| Crystal | Case | Method | Remark | Result |
|---|---|---|---|---|
| clean (110) facet of Mo | reaction Ru(tmm)(CO)3 → Ru(tmm)(CO)2* + CO* (Ru(tmm)(CO)3 = tricarbonyl(trimethylenemethane)ruthenium) at a full inhibitor layer of bis(dimethylamino)dimethylsilane (bound by SiMe2(NMe2)2 → SiC6H17N2* + ½ H2; 2.0 per nm²), 1.54 nm² of surface per supercell | rev-vdW-DF2//r²SCAN+rVV10 | not checked against measurements; the inhibitors move aside, over an unknown barrier | reaction energy (from the separated reactants to the adsorbed products) -2.28 eV |
| splitting of surface-bound SiCl$_4$ into surface-bound SiCl$_3$ and one chlorine adatom on the molybdenum/silicon-terminated (110) face of tetragonal MoSi$_2$ | - | r²SCAN+rVV10//rev-vdW-DF2 | not checked against measurements | reaction energy (each species adsorbed separately) -0.47 eV |
| amorphous SiO$_2$ with 4.1 OH per 100 Å² of surface | reaction O-H* + AlMe2(OiPr) → O-AlMe(OiPr)* + CH4 (AlMe2(OiPr) = isopropoxodimethylaluminium) at a full inhibitor layer of (dimethylamino)trimethylsilane (bound by SiMe3(NMe2) + H* → SiC3H9* + C2H7N; 2.8 per nm²), less one molecule per cell,, 1.45 nm² of surface per supercell | rev-vdW-DF2//r²SCAN+rVV10 | not checked against measurements; one patch of a glass that a learned potential made; the slab has a lower form | reaction energy (from the separated reactants to the adsorbed products) -1.89 eV |
| HCHO(ads) → HCO(ads) + H(ads) on the Co(0001) surface | - | RPBE//rev-vdW-DF2 | not checked against measurements | reaction energy (each species adsorbed separately) -0.24 eV |
| elementary step CH$_3$CCH* → CH$_2$CCH* + H* at the N/Ti-terminated (100) surface of TiN | - | optB88-vdW//rev-vdW-DF2 | not checked against measurements | reaction energy (each species adsorbed separately) -0.03 eV |
| SiHCl$_2$(a) → SiCl$_2$(a) + H(a) on the Si-terminated (111) face of TiSi$_2$, Strukturbericht C54 | - | r²SCAN+rVV10//rev-vdW-DF2 | not checked against measurements | reaction energy (each species adsorbed separately) -0.14 eV |
| reaction Mo(N(CH3)2)3(NH2)* → Mo(N(CH3)2)3(NH)* + H* on Mo/N-terminated β-Mo2N(001) | - | rev-vdW-DF2 | this method puts whole depositions too far uphill | reaction energy (each species adsorbed separately) -0.44 eV |
| bare W(110) | reaction Hf(OiPr)4 → Hf(OiPr)3* + OiPr* (Hf(OiPr)4 = tetraisopropoxohafnium), 1.48 nm² cell | rev-vdW-DF2//r²SCAN+rVV10 | not checked against measurements | reaction energy (from the separated reactants to the adsorbed products, with the surface annealed) -3.22 eV |
| amorphous Al2O3 with 7.2 OH per nm² | reaction O-[C4H12NSi]* + Mo(NtBu)2(NMe2)2 → O-Mo(NtBu)2(NMe2)* + [C4H12NSi]NMe2 (Mo(NtBu)2(NMe2)2 = bis(tert-butylimido)bis(dimethylamido)molybdenum) at a full inhibitor layer of bis(dimethylamino)dimethylsilane (bound by SiMe2(NMe2)2 + H* → SiC4H12N* + C2H7N; 1.8 per nm²), less one molecule per cell,, 1.11 nm² cell | ωB97M-V//r²SCAN+rVV10 | not checked against measurements; one patch of a glass that a learned potential made; other bonds change too; the slab has a lower form | reaction energy (from the separated reactants to the adsorbed products) -0.20 eV; reaction energy (from the separated reactants to the separated products) 0.21 eV |
| reaction Ta((CH3)3CN)N* → TaN* + (CH3)3CN* on N-terminated ε-TaN(10-11) | - | RPBE//rev-vdW-DF2 | this method puts whole depositions too far uphill | reaction energy (each species adsorbed separately) -0.03 eV |
| reaction tmm* → CH2C(CH)CH2* + H* on Ru/Si-terminated CsCl-type RuSi(110) | tmm: trimethylenemethane | optB88-vdW//rev-vdW-DF2 | not checked against measurements | reaction energy (each species adsorbed separately) 0.70 eV |
| the reaction cyclo[C(CH)CCCCHCH]* + O* → cyclo[C(C)CCCCHCH]* + OH* on Ru(10-15) | - | r²SCAN+rVV10//rev-vdW-DF2 | not checked against measurements | reaction energy (each species adsorbed separately) 0.29 eV |